Simulation summary

Formula  Symmetry  System  Theory  Remark  Electron effective mass [mₑ]
SnMg3Hf4O12  Im-3  -  DFT (PBEsol)  -  1.00
cubic lanthanum aluminum oxide  -  (111)-plane biaxial strain: -2.4%  rSCAN  -  0.53
WMo3O12  Pm  -0.5% biaxial strain in the (001) plane  DFT (PBE)  -  0.81
LaYGeI2  -  isolated sheet, biaxial in-plane strain ε = -0.75%  DFT (PBE)  doubtful: the gap is so narrow that the bands may be inverted  0.23